Simulation summary

Sn2WO5 (P2_1/c) by hybrid DFT (HSE06) => theoretical least direct gap 3.00 eV, theoretical band gap with spin-orbit coupling 2.94 eV
K2SnO2 (P-1) by hybrid DFT (HSE06) => theoretical least direct gap 2.22 eV
Mn2TeO6 (P42/mnm) by r2SCAN+U => theoretical least direct gap 1.10 eV
AgCuHgSiSe4 (I-4) by hybrid DFT (HSE06) => theoretical least direct gap 0.89 eV, theoretical band gap with spin-orbit coupling 0.81 eV
Rb4MgF6 (R-3c) by hybrid DFT (HSE06) => theoretical least direct gap 7.85 eV
Ca2GaTaO6 (P21/m) by hybrid DFT (HSE06) => theoretical least direct gap 5.21 eV
RbCuTe3 (P2_1/c) by hybrid DFT (HSE06) => theoretical least direct gap 1.42 eV, theoretical band gap with spin-orbit coupling 1.24 eV
scheelite-type HfSiO4 by hybrid DFT (HSE06) => theoretical least direct gap 6.89 eV, theoretical band gap with spin-orbit coupling 6.71 eV [observed: HfSiO4 (amorphous): band gap = 6.0 eV]
Sr2Ti3O8 (C2/m) by hybrid DFT (HSE06) => theoretical least direct gap 4.67 eV, theoretical band gap with spin-orbit coupling 4.50 eV
Cu2InAlSe4 (I-4) by hybrid DFT (HSE06) => theoretical least direct gap 1.51 eV, theoretical band gap with spin-orbit coupling 1.43 eV
Ba3SbN (Imma), NM calculation by DFT (r2SCAN) => theoretical least direct gap 0.13 eV
alpha-Ga4GeO8 (C2/m) by hybrid DFT (HSE06) => theoretical least direct gap 4.27 eV, theoretical band gap with spin-orbit coupling 4.25 eV, density 5.64 g/cm³, energy above competing phases -5 meV/atom
Ba3Ta2O8 (R-3m) by hybrid DFT (HSE06) => theoretical least direct gap 6.10 eV, theoretical band gap with spin-orbit coupling 6.04 eV, density 6.54 g/cm³, energy above competing phases 42 meV/atom
Ca2Ge7O16 (P-4b2) by hybrid DFT (HSE06) => theoretical least direct gap 5.11 eV, density 4.65 g/cm³, energy above competing phases -15 meV/atom [observed: optical gap = 5.5 eV (powder, diffuse reflectance)]
Ca2HgZnSe4 (I-42m) by hybrid DFT (HSE06) => theoretical least direct gap 2.11 eV
Ga4Al2O9 (C2/m) by hybrid DFT (HSE06) => theoretical least direct gap 4.88 eV